DFT results

Compound	Case	Theory	Remark	Result
aqueous cleavage of the Si-O bond of Si(CH3)2-O in the ring Si(CH3)2O(SiH2O)2 (a cluster model of a low-k organosilicate) by OH⁻	3 additional explicit H₂O, etchant at 1 mol L⁻¹, associative reaction path	ωB97M-V/SMD//B3LYP-D4	this method missed its lab check	electronic energy of the reactant complex relative to the separated reactants -26.6 kJ/mol; electronic energy of the first transition state relative to the separated reactants (Si-O forms) -3.8 kJ/mol; electronic energy of the intermediate relative to the separated reactants (adduct) -31.4 kJ/mol; electronic energy of the second transition state relative to the separated reactants (Si-O breaks) -30.1 kJ/mol; electronic energy of the product complex relative to the separated reactants -87.1 kJ/mol
wet-chemical oxidation of the germanium–silicon bond in GeH<sub>3</sub>–SiH<sub>3</sub> (SiGe cluster model) by aqueous peracetic acid	oxidation by a one-step mechanism, 1 mol dm⁻³ etchant, 3 explicit water molecules added	ωB97M-V/SMD//B3LYP-D4	this method missed its lab check	electronic energy of the reactant complex relative to the separated reactants -27.4 kJ/mol; electronic energy of the transition state relative to the separated reactants (Ge-O forms, Si-O forms, Ge-Si breaks, O-O breaks and H transfer) 66.4 kJ/mol; electronic energy of the product complex relative to the separated reactants -467.6 kJ/mol
Si-H bond breaking in Si(OH)F<sub>2</sub>-H (etchant: HF, solvent: water)	3 additional explicit H₂O, etchant at 1 mol L⁻¹, associative reaction path	ωB97M-V/SMD//B3LYP-D4	this method missed its lab check	electronic energy of the reactant complex relative to the separated reactants -24.7 kJ/mol; electronic energy of the first transition state relative to the separated reactants (Si-F forms and H transfer) -19.5 kJ/mol; electronic energy of the intermediate relative to the separated reactants (adduct) -52.0 kJ/mol; electronic energy of the second transition state relative to the separated reactants (Si-H breaks and 2 H transfers) 17.7 kJ/mol; electronic energy of the product complex relative to the separated reactants -107.2 kJ/mol
the aqueous cleavage of the Si-N bond of Si(OH)-NH at a corner of the cage Si4(NH)6, whose other corners bear H (a cluster model of silicon nitride) by acid hydrolysis with H3O⁺	3 further explicit waters, etchant at 1 mol/L, associative path	ωB97M-V/SMD//B3LYP-D4	this method missed its lab check	electronic energy of the reactant complex relative to the separated reactants -92.2 kJ/mol; electronic energy of the first transition state relative to the separated reactants (Si-O forms) -75.3 kJ/mol; electronic energy of the intermediate relative to the separated reactants (adduct) -87.8 kJ/mol; electronic energy of the second transition state relative to the separated reactants (Si-N breaks and H transfer) -79.1 kJ/mol; electronic energy of the product complex relative to the separated reactants -185.7 kJ/mol
reaction GeHF<sub>2</sub>-GeH<sub>3</sub> + HF<sub>2</sub>⁻ (Ge-Ge cleavage, aqueous, Ge cluster model)	3 additional explicit H₂O, etchant at 1 mol L⁻¹, associative reaction path	ωB97M-V/SMD//B3LYP-D4	this method missed its lab check	electronic energy of the reactant complex relative to the separated reactants -36.1 kJ/mol; electronic energy of the first intermediate relative to the separated reactants (adduct) -53.4 kJ/mol; electronic energy of the second transition state relative to the separated reactants (Ge-F forms and 2 H transfers) 0.1 kJ/mol; electronic energy of the second intermediate relative to the separated reactants (adduct) -3.0 kJ/mol; electronic energy of the third transition state relative to the separated reactants (Ge-Ge breaks) 70.2 kJ/mol; electronic energy of the third intermediate relative to the separated reactants (with the bond broken and a new group on the center) 52.5 kJ/mol
the aqueous cleavage of the Ge-O bond of GeCl(OH)2-OGeH3 (a cluster model of GeO2) by F⁻	3 further explicit waters, etchant at 1 mol/L, associative path	ωB97M-V/SMD//B3LYP-D4	this method missed its lab check	electronic energy of the reactant complex relative to the separated reactants -62.9 kJ/mol; electronic energy of the first transition state relative to the separated reactants (Ge-F forms) -51.9 kJ/mol; electronic energy of the first intermediate relative to the separated reactants (adduct) -89.1 kJ/mol; electronic energy of the second transition state relative to the separated reactants (Ge-O forms) -55.2 kJ/mol; electronic energy of the second intermediate relative to the separated reactants (adduct) -62.5 kJ/mol; electronic energy of the third transition state relative to the separated reactants (2 H transfers) -28.5 kJ/mol
the aqueous cleavage of the Si-O bond of Si(OSiH3)F2-OSiH3 (a cluster model of SiO2) by HF	6 further explicit waters, etchant at 1 mol/L, associative path	ωB97M-V/SMD//B3LYP-D4	this method missed its lab check	electronic energy of the reactant complex relative to the separated reactants -33.9 kJ/mol; electronic energy of the first transition state relative to the separated reactants (Si-F forms) -39.4 kJ/mol; electronic energy of the first intermediate relative to the separated reactants (adduct) -72.1 kJ/mol; electronic energy of the second transition state relative to the separated reactants (Si-O forms) -38.3 kJ/mol; electronic energy of the second intermediate relative to the separated reactants (adduct) -62.3 kJ/mol; electronic energy of the third transition state relative to the separated reactants (H transfer) -41.5 kJ/mol
HF<sub>2</sub>⁻ attack on the germanium model cluster Ge(GeH<sub>3</sub>)F<sub>2</sub>-H in water with cleavage of the Ge–H bond	3 additional explicit H₂O, etchant at 1 mol L⁻¹, associative reaction path	ωB97M-V/SMD//B3LYP-D4	this method missed its lab check	electronic energy of the reactant complex relative to the separated reactants -36.1 kJ/mol; electronic energy of the first intermediate relative to the separated reactants (adduct) -54.7 kJ/mol; electronic energy of the second transition state relative to the separated reactants (Ge-F forms and 2 H transfers) -1.3 kJ/mol; electronic energy of the second intermediate relative to the separated reactants (adduct) -2.6 kJ/mol; electronic energy of the third transition state relative to the separated reactants (Ge-H breaks and H transfer) 47.9 kJ/mol; electronic energy of the product complex relative to the separated reactants -68.7 kJ/mol